First-principles data

DFT (PBE) gives Cd2MgS2Se (P3m1) an enthalpy of formation of -0.87 eV/atom. DFT (PBEsol) predicts that BeCu3O4 (P3m1) has an enthalpy of formation of -0.99 eV/atom. PBE+U predicts that Rb2Sb2Ni2O7 (P-3m1) has an enthalpy of formation of -1.48 eV/atom. revPBE+D3(BJ) gives AlAs6B5 (P-6m2) an enthalpy of formation of 0.70 eV/atom.